First-principles data

Calculations on Pb3S2Te (I4/mmm) (-1.5% uniaxial strain along [001], other dimensions held) with r2SCAN+rVV10 yield an energy difference ΔE with respect to the unstrained lattice of 2.906 meV atom⁻¹ and an axial stress under uniaxial loading (tensile positive) of -2.212 GPa.